Computed values

DFT-PBE run on CuKMnS2 [Cmmm, #65] finished: highest magnetic moment on any atom = 3.30 μB, saturation magnetization = 0.00 T, energy of the lowest non-ferromagnetic order relative to the ferromagnetic state = -549 meV per magnetic atom
hybrid DFT (HSE06) run on BaS2Zn [P3m1, #156] finished: calculated band gap = 2.47 eV